{"formula": "CaAg2Al3", "sg": "P6/mmm", "case": "(10-10) surface", "xc": "DFT (r2SCAN)", "E_surf [J/m2]": 1.00}
{"formula": "(110)-oriented V3B4 surface", "sg": "#71", "xc": "DFT (r2SCAN)", "E_surf [J/m2]": 3.23}
{"formula": "(010)-oriented Cu2SiSe3 surface", "sg": "#9", "xc": "DFT (r2SCAN)", "E_surf [J/m2]": 0.39}
{"formula": "Na3Cd11", "sg": "Immm", "case": "(001) surface", "xc": "r2SCAN+rVV10", "E_surf [J/m2]": 0.65}
{"formula": "(010)-oriented Ca7Sb3O2 surface", "sg": "#65", "xc": "r2SCAN+rVV10", "E_surf [J/m2]": 0.31}
{"formula": "Sc2SeS2", "sg": "P-3m1", "case": "(0001) surface", "xc": "r2SCAN+rVV10", "E_surf [J/m2]": 0.17}
{"formula": "CdSiBi2", "sg": "I-42d", "case": "(112) surface", "xc": "r2SCAN+rVV10", "E_surf [J/m2]": 0.52}
{"formula": "(101)-oriented SrBi2Ta2O9 surface", "sg": "#139", "xc": "DFT (r2SCAN)", "E_surf [J/m2]": 1.02}
{"formula": "(311)-oriented G-phase Hf6Co16Si7 surface", "xc": "DFT (r2SCAN)", "E_surf [J/m2]": 2.75}
{"formula": "SrCd2O3", "sg": "Immm", "case": "(010) surface", "xc": "DFT (r2SCAN)", "remark": "perhaps lowered by a distortion", "E_surf [J/m2]": 0.69}
{"formula": "(100)-oriented Rh2UO6 surface", "sg": "#136", "xc": "DFT (r2SCAN)", "E_surf [J/m2]": 1.57}
{"formula": "BiInO2", "sg": "P21/m", "case": "(001) surface", "xc": "r2SCAN+rVV10", "remark": "perhaps lowered by a distortion", "E_surf [J/m2]": 0.80}
{"formula": "(211)-oriented YNi4Cu8 surface", "sg": "#139", "case": "non-spin-polarized", "xc": "DFT (r2SCAN)", "E_surf [J/m2]": 1.87}
{"formula": "(11-21)-oriented Gd3CdAlS7 surface", "sg": "#173", "xc": "DFT (r2SCAN)", "E_surf [J/m2]": 0.69}
{"formula": "(001)-oriented Hf4GaN2 surface", "sg": "#63", "xc": "DFT (r2SCAN)", "E_surf [J/m2]": 2.13}
{"formula": "CsY(SeO3)2", "sg": "Pa-3", "case": "(110) surface", "xc": "DFT (r2SCAN)", "E_surf [J/m2]": 0.65}
{"formula": "RbLiMoO4", "sg": "Cc", "case": "(31-1) surface", "xc": "DFT (r2SCAN)", "E_surf [J/m2]": 0.36}
{"formula": "(112)-oriented Ba2CaWO6 surface", "sg": "#87", "xc": "r2SCAN+rVV10", "E_surf [J/m2]": 1.33}
{"formula": "Y2Ni3Si5", "sg": "Ibam", "case": "(021) surface, no spin", "xc": "DFT (r2SCAN)", "E_surf [J/m2]": 1.54}
{"formula": "(10-12)-oriented Hf5Al3C surface", "sg": "#193", "xc": "DFT (r2SCAN)", "E_surf [J/m2]": 2.09}
{"formula": "(310)-oriented SrPd8Cu4 surface", "sg": "#139", "xc": "DFT (r2SCAN)", "E_surf [J/m2]": 1.51}
{"formula": "(11-21)-oriented CsBiMnCl6 surface", "sg": "#149", "xc": "r2SCAN+U+rVV10", "E_surf [J/m2]": 0.27}
{"formula": "(111)-oriented HfO2 surface", "sg": "#60", "xc": "DFT (r2SCAN)", "E_surf [J/m2]": 1.46}
{"formula": "(0001)-oriented hexagonal Fe7C3 surface", "xc": "DFT (r2SCAN)", "E_surf [J/m2]": 2.16}